DFT results

We ran r2SCAN on monoclinic Ca2 Ge1 Hf1 O6 (No. 14) (temperature: 300, carriers: electrons, doping: 19) and found that its thermoelectric power factor (PF) anisotropy ratio, best/worst axis, with electron doping optimised for the best axis (AMSET, T = 300 K) is 1.2, its maximum n-type thermoelectric figure of merit at 300 K for an assumed κ$_L$ is 0.30, its deformation potential constant E$_1$ for electrons is 4.2 eV, its ε$_∞$ (AMSET input) is 4.0, its ε$_s$ (AMSET input) is 20.7 and its effective polar-optical-phonon (POP) energy is 71 meV.